DFT results

Crystal; Symmetry; Functional; Highest infrared-active longitudinal optical mode frequency [cm-1]
Ba2RuO2Se2; No. 12; r²SCAN and HSE06; 632
RbNdP4O12; C2/c; r2SCAN meta-GGA; 1350
scheelite HfGeO4; -; r2SCAN meta-GGA; 830
LaCu7O12; No. 204; r²SCAN and PBEsol+U; 609
NaZnP; No. 129; r2SCAN meta-GGA; 321
SrCaSb; I4/mmm; r²SCAN and r²SCAN+rVV10; 221
Ga2V3O8; C2/c; r²SCAN+U and HSE06; 805
SrSiO3; No. 221; r2SCAN meta-GGA; 783
BaSr2Sb2; No. 164; r²SCAN and r²SCAN+rVV10; 162
Ca2Ru3O8; C2/m; r²SCAN and HSE06; 708
Y2MnSbO7; No. 74; r²SCAN+U and HSE06; 756
SmMnSbO; No. 129; r²SCAN and PBEsol+U; 502
RbUO3Cl; No. 11; r2SCAN meta-GGA; 910
cubic spinel ZnAl2S4; -; r2SCAN meta-GGA; 478
ScZrMoO6; No. 102; r²SCAN+U and HSE06; 808
LiMn(SO4)(OH); P21/c; r²SCAN+U and HSE06; 3590